{"formula": "Si-Si dimer bond cleavage step of silicon etching by aqueous HF2⁻ (modeled at Si(OH)-Si in a cage of nine Si atoms cut from Si(100) and capped with H)", "case": "associative pathway, 3 additional explicit waters, etchant concentration 1 mol/L", "xc": "ωB97M-V/SMD//B3LYP-D4", "remark": "this method missed its lab check; the change with temperature is unreliable", "Gibbs energy of activation at 80 °C taken as the largest increase from the reactants or any preceding minimum [kJ mol⁻¹]": 61.2, "log10(k_Eyring/s⁻¹) per bond at 80 °C with 1 mol/L etchant": 3.8}
{"formula": "Si–N bond cleavage in Si(NH2)2(OH)-NHSiH3 (a silicon nitride cluster model) by OH⁻ with N(CH3)4⁺ in aqueous solution", "case": "extra explicit H2O: 3, etchant: 1 mol/L, preassociated, mechanism: associative", "xc": "ωB97M-V/SMD//B3LYP-D4", "remark": "this method missed its lab check; the change with temperature is unreliable; ωB97M-V's Si-N barriers are far below those from measured etch rates", "Gibbs energy of activation at 80 °C taken as the largest increase from the reactants or any preceding minimum [kJ mol⁻¹]": 66.8, "log10 of the Eyring rate constant per bond (s⁻¹) at 80 °C and 1 M preassociated etchant": 3.0}
{"formula": "cleavage of the Si–O bond by H2SO4 in water for the Si(OH)2F-OSiH3 cluster model of SiO2", "case": "extra explicit H2O: 3, etchant: 1 mol/L, preassociated, mechanism: associative", "xc": "ωB97M-V/SMD//B3LYP-D4", "remark": "this method missed its lab check; the change with temperature is unreliable", "Gibbs energy of activation at 80 °C taken as the largest increase from the reactants or any preceding minimum [kJ mol⁻¹]": 83.2, "log10 of the Eyring rate constant per bond (s⁻¹) at 80 °C and 1 M preassociated etchant": 0.6, "Gibbs energy of activation at 160 °C taken as the largest increase from the reactants or any preceding minimum [kJ mol⁻¹]": 100.6, "log10 of the Eyring rate constant per bond (s⁻¹) at 160 °C and 1 M preassociated etchant": 0.8}
{"formula": "aqueous cleavage of the Si-N bond of Si(SiH3)(NH2)2-NHSiH3 (a cluster model of silicon-rich nitride) by F⁻", "case": "associative pathway, 3 additional explicit waters, etchant concentration 1 mol/L", "xc": "ωB97M-V/SMD//B3LYP-D4", "remark": "this method missed its lab check; the change with temperature is unreliable; the vibrations don't confirm a saddle; ωB97M-V's Si-N barriers are far below those from measured etch rates", "Gibbs energy of activation at 80 °C taken as the largest increase from the reactants or any preceding minimum [kJ mol⁻¹]": 88.5, "log10(k_Eyring/s⁻¹) per bond at 80 °C with 1 mol/L etchant": -0.2}
{"formula": "the aqueous cleavage of the Si-H bond of Si(SiH3)3-H (a cluster model of silicon) by HCl", "case": "3 further explicit waters, etchant at 1 mol/L, its parts already together, direct path with no adduct", "xc": "ωB97M-V/SMD//B3LYP-D4", "remark": "this method missed its lab check; the change with temperature is unreliable", "Gibbs energy of activation at 80 °C taken as the largest increase from the reactants or any preceding minimum [kJ mol⁻¹]": 109.3, "log10 of the Eyring rate constant per bond (s⁻¹) at 80 °C and 1 M preassociated etchant": -3.3}
{"formula": "cleavage of the Hf–O bond by HBr in water for the Hf(OH)3-OHf(OH)3 cluster model of HfO2", "case": "with 3 extra waters treated explicitly, 1 mol L⁻¹ preassembled etchant, metal first coordinates the incoming group", "xc": "ωB97M-V/SMD//B3LYP-D4", "remark": "this method missed its lab check; the change with temperature is unreliable; the metal has fewer neighbors than in many solids, so may react far more easily than its film; the metal may hold too few waters; ωB97M-V's barriers on metals are below measured ones; forms with a further bridge, which can be much lower, were left out", "Gibbs energy of activation at 80 °C taken as the largest increase from the reactants or any preceding minimum [kJ mol⁻¹]": 59.4, "log10 of the Eyring rate constant per bond (s⁻¹) at 80 °C and 1 M preassociated etchant": 4.1}
{"formula": "oxidation of the Si-Si bond in the silicon cluster model Si(SiH3)F2-SiH3 by HOCl in aqueous solution", "case": "3 extra explicit H2O, [etchant] = 1 M, multistep oxidation pathway", "xc": "ωB97M-V/SMD//B3LYP-D4", "remark": "this method missed its lab check; the change with temperature is unreliable", "Gibbs energy of activation at 80 °C taken as the largest increase from the reactants or any preceding minimum [kJ mol⁻¹]": 73.9, "log10(k_Eyring/s⁻¹) per bond at 80 °C with 1 mol/L etchant": 1.9}
{"formula": "the aqueous cleavage of the Ga-O bond of Ga(OH)F(H2O)-OGa(OH)2(H2O) (a cluster model of Ga2O3) by HF with H3O⁺", "case": "3 further explicit waters, etchant at 1 mol/L, its parts already together, a path on which the metal first binds the new group", "xc": "ωB97M-V/SMD//B3LYP-D4", "remark": "this method missed its lab check; the change with temperature is unreliable; the metal has fewer neighbors than in many solids, so may react far more easily than its film; the metal may hold too few waters; ωB97M-V's barriers on metals are below measured ones; forms with a further bridge, which can be much lower, were left out", "Gibbs energy of activation at 80 °C taken as the largest increase from the reactants or any preceding minimum [kJ mol⁻¹]": 48.8, "log10 of the Eyring rate constant per bond (s⁻¹) at 80 °C and 1 M preassociated etchant": 5.6}
{"formula": "the aqueous oxidation of the Si-H bond of Si(OH)3-H by H2O2", "case": "3 further explicit waters, etchant at 1 mol/L, multistep oxidation", "xc": "ωB97M-V/SMD//B3LYP-D4", "remark": "this method missed its lab check; the change with temperature is unreliable", "Gibbs energy of activation at 80 °C taken as the largest increase from the reactants or any preceding minimum [kJ mol⁻¹]": 140.1, "log10(k_Eyring/s⁻¹) per bond at 80 °C with 1 mol/L etchant": -7.9}
{"formula": "the aqueous cleavage of the Ta-O bond of TaO(OH)2-OTaO(OH)2 (a cluster model of Ta2O5) by HF2⁻", "case": "3 further explicit waters, etchant at 1 mol/L, a path on which the metal first binds the new group", "xc": "ωB97M-V/SMD//B3LYP-D4", "remark": "this method missed its lab check; the change with temperature is unreliable; rough, as its top isn't a saddle; the metal has fewer neighbors than in many solids, so may react far more easily than its film; the metal may hold too few waters; ωB97M-V's barriers on metals are below measured ones; forms with a further bridge, which can be much lower, were left out", "Gibbs energy of activation at 80 °C taken as the largest increase from the reactants or any preceding minimum [kJ mol⁻¹]": 88.1, "log10(k_Eyring/s⁻¹) per bond at 80 °C with 1 mol/L etchant": -0.2}
{"formula": "aqueous Si-Ge scission with HF2⁻ as the etching species (Si(GeH3)3-GeH3 cluster for SiGe)", "case": "associative pathway, 3 additional explicit waters, etchant concentration 1 mol/L", "xc": "ωB97M-V/SMD//B3LYP-D4", "remark": "this method missed its lab check; the change with temperature is unreliable; ωB97M-V's barriers for Ge and SiGe are far above those from measured etch rates", "Gibbs energy of activation at 80 °C taken as the largest increase from the reactants or any preceding minimum [kJ mol⁻¹]": 108.2, "log10(k_Eyring/s⁻¹) per bond at 80 °C with 1 mol/L etchant": -3.1}
{"formula": "silicon nitride Si-N hydrolysis (aqueous, H2PO4⁻-assisted, cluster model Si(NH2)2(OH)-NHSiH3)", "case": "associative pathway, 3 additional explicit waters, etchant concentration 1 mol/L", "xc": "ωB97M-V/SMD//B3LYP-D4", "remark": "this method missed its lab check; the change with temperature is unreliable; probably overstates the barrier, as another protonated group would leave first; ωB97M-V's Si-N barriers are far below those from measured etch rates", "Gibbs energy of activation at 80 °C taken as the largest increase from the reactants or any preceding minimum [kJ mol⁻¹]": 50.4, "log10(k_Eyring/s⁻¹) per bond at 80 °C with 1 mol/L etchant": 5.4, "Gibbs energy of activation at 160 °C taken as the largest increase from the reactants or any preceding minimum [kJ mol⁻¹]": 52.1, "log10(k_Eyring/s⁻¹) per bond at 160 °C with 1 mol/L etchant": 6.7}
{"formula": "cleavage of the Ga–N bond by H3PO4 in water for the GaCl2(H2O)-NH2 cluster model of GaN", "case": "extra explicit waters: 3, etchant: 1 M, path: new group binds to the metal first", "xc": "ωB97M-V/SMD//B3LYP-D4", "remark": "this method missed its lab check; the change with temperature is unreliable; the metal has fewer neighbors than in many solids, so may react far more easily than its film; the metal may hold too few waters; ωB97M-V's barriers on metals are below measured ones", "Gibbs energy of activation at 80 °C taken as the largest increase from the reactants or any preceding minimum [kJ mol⁻¹]": 63.9, "log10(k_Eyring/s⁻¹) per bond at 80 °C with 1 mol/L etchant": 3.4, "Gibbs energy of activation at 160 °C taken as the largest increase from the reactants or any preceding minimum [kJ mol⁻¹]": 81.4, "log10(k_Eyring/s⁻¹) per bond at 160 °C with 1 mol/L etchant": 3.1}
{"formula": "acetic acid-assisted cleavage of the Si-Si bond in the Si model cluster Si(OH)3-SiH3 by HF in water", "case": "extra explicit H2O: 3, etchant: 1 mol/L, preassociated, mechanism: associative", "xc": "ωB97M-V/SMD//B3LYP-D4", "remark": "this method missed its lab check; the change with temperature is unreliable", "Gibbs energy of activation at 80 °C taken as the largest increase from the reactants or any preceding minimum [kJ mol⁻¹]": 78.3, "log10 of the Eyring rate constant per bond (s⁻¹) at 80 °C and 1 M preassociated etchant": 1.3}
{"formula": "cleavage of the In–P bond by HCl in water for the InCl2(H2O)-PH2 cluster model of InP", "case": "with 3 extra waters treated explicitly, 1 mol L⁻¹ preassembled etchant, metal first coordinates the incoming group", "xc": "ωB97M-V/SMD//B3LYP-D4", "remark": "this method missed its lab check; the change with temperature is unreliable; the metal has fewer neighbors than in many solids, so may react far more easily than its film; the metal may hold too few waters; ωB97M-V's barriers on metals are below measured ones", "Gibbs energy of activation at 80 °C taken as the largest increase from the reactants or any preceding minimum [kJ mol⁻¹]": 49.7, "log10 of the Eyring rate constant per bond (s⁻¹) at 80 °C and 1 M preassociated etchant": 5.5}
{"formula": "aqueous cleavage of the Si-O bond of SiF3-OAs(OH)2 (a cluster model of arsenic-doped oxide) by water", "case": "associative pathway in pure water, 3 extra explicit H2O", "xc": "ωB97M-V/SMD//B3LYP-D4", "remark": "this method missed its lab check; the change with temperature is unreliable", "Gibbs energy of activation at 80 °C taken as the largest increase from the reactants or any preceding minimum [kJ mol⁻¹]": 35.6, "log10 of the per-bond transition state theory rate in s⁻¹ at 80 °C in pure H2O": 7.6, "Gibbs energy of activation at 160 °C taken as the largest increase from the reactants or any preceding minimum [kJ mol⁻¹]": 49.5, "log10 of the per-bond transition state theory rate in s⁻¹ at 160 °C in pure H2O": 7.0}
{"formula": "the aqueous cleavage of the In-Sb bond of In(OH)2(H2O)-SbH2 (a cluster model of InSb) by OH⁻", "case": "3 further explicit waters, etchant at 1 mol/L, hydrolysis", "xc": "ωB97M-V/SMD//B3LYP-D4", "remark": "this method missed its lab check; the change with temperature is unreliable; the metal has fewer neighbors than in many solids, so may react far more easily than its film; the metal may hold too few waters; ωB97M-V's barriers on metals are below measured ones", "Gibbs energy of activation at 80 °C taken as the largest increase from the reactants or any preceding minimum [kJ mol⁻¹]": 123.5, "log10(k_Eyring/s⁻¹) per bond at 80 °C with 1 mol/L etchant": -5.4}
{"formula": "cleavage of the Ga–N bond by HF in water for the GaCl2(H2O)-NH2 cluster model of GaN", "case": "extra explicit waters: 3, etchant: 1 M, path: new group binds to the metal first", "xc": "ωB97M-V/SMD//B3LYP-D4", "remark": "this method missed its lab check; the change with temperature is unreliable; the metal has fewer neighbors than in many solids, so may react far more easily than its film; the metal may hold too few waters; ωB97M-V's barriers on metals are below measured ones", "Gibbs energy of activation at 80 °C taken as the largest increase from the reactants or any preceding minimum [kJ mol⁻¹]": 57.8, "log10(k_Eyring/s⁻¹) per bond at 80 °C with 1 mol/L etchant": 4.3}
{"formula": "the aqueous cleavage of the Al-O bond of Al(OH)F(H2O)-OAl(OH)2(H2O) (a cluster model of Al2O3) by HF", "case": "3 further explicit waters, etchant at 1 mol/L, a path on which the metal first binds the new group", "xc": "ωB97M-V/SMD//B3LYP-D4", "remark": "this method missed its lab check; the change with temperature is unreliable; the metal has fewer neighbors than in many solids, so may react far more easily than its film; the metal may hold too few waters; ωB97M-V's barriers on metals are below measured ones; forms with a further bridge, which can be much lower, were left out", "Gibbs energy of activation at 80 °C taken as the largest increase from the reactants or any preceding minimum [kJ mol⁻¹]": 62.3, "log10(k_Eyring/s⁻¹) per bond at 80 °C with 1 mol/L etchant": 3.7}
{"formula": "aqueous cleavage of the Si-O bond of C8H24O4Si4 (SMILES C[Si]1(C)O[Si](C)(C)O[Si:1](C)(C)[O:2][Si](C)(C)O1, between its mapped atoms) by OH⁻", "case": "associative pathway, 3 additional explicit waters, etchant concentration 1 mol/L", "xc": "ωB97M-V/SMD//B3LYP-D4", "remark": "this method missed its lab check; the change with temperature is unreliable", "Gibbs energy of activation at 80 °C taken as the largest increase from the reactants or any preceding minimum [kJ mol⁻¹]": 94.9, "log10(k_Eyring/s⁻¹) per bond at 80 °C with 1 mol/L etchant": -1.2}
{"formula": "aqueous cleavage of the Si-O bond of Si(OH)2-O in the ring Si(OH)2O(SiH2O)4 (a cluster model of SiO2) by HF2⁻", "case": "associative pathway, 3 additional explicit waters, etchant concentration 1 mol/L", "xc": "ωB97M-V/SMD//B3LYP-D4", "remark": "this method missed its lab check; the change with temperature is unreliable", "Gibbs energy of activation at 80 °C taken as the largest increase from the reactants or any preceding minimum [kJ mol⁻¹]": 59.4, "log10(k_Eyring/s⁻¹) per bond at 80 °C with 1 mol/L etchant": 4.1}
{"formula": "the aqueous oxidation of the Si-H bond of SiH(SiH3)2-H (a cluster model of silicon) by ClO⁻", "case": "3 further explicit waters, etchant at 1 mol/L, multistep oxidation", "xc": "ωB97M-V/SMD//B3LYP-D4", "remark": "this method missed its lab check; the change with temperature is unreliable", "Gibbs energy of activation at 80 °C taken as the largest increase from the reactants or any preceding minimum [kJ mol⁻¹]": 108.9, "log10(k_Eyring/s⁻¹) per bond at 80 °C with 1 mol/L etchant": -3.2}
{"formula": "the aqueous cleavage of the Ge-H bond of GeH(GeH3)2-H (a cluster model of germanium) by OH⁻", "case": "1 further explicit water, etchant at 1 mol/L, direct path with no adduct", "xc": "ωB97M-V/SMD//B3LYP-D4", "remark": "this method missed its lab check; the change with temperature is unreliable; with so few waters the separated reactants lie too high, so the etchant seems too reactive; ωB97M-V's barriers for Ge and SiGe are far above those from measured etch rates", "Gibbs energy of activation at 80 °C taken as the largest increase from the reactants or any preceding minimum [kJ mol⁻¹]": 107.4, "log10(k_Eyring/s⁻¹) per bond at 80 °C with 1 mol/L etchant": -3.0}
{"formula": "the aqueous cleavage of the Si-Cl bond of Si(OH)3-Cl by water (helped by HF)", "case": "3 further explicit waters, etchant at 1 mol/L, direct path with no adduct", "xc": "ωB97M-V/SMD//B3LYP-D4", "remark": "this method missed its lab check; the change with temperature is unreliable", "Gibbs energy of activation at 80 °C taken as the largest increase from the reactants or any preceding minimum [kJ mol⁻¹]": 62.2, "log10(k_Eyring/s⁻¹) per bond at 80 °C with 1 mol/L etchant": 3.7}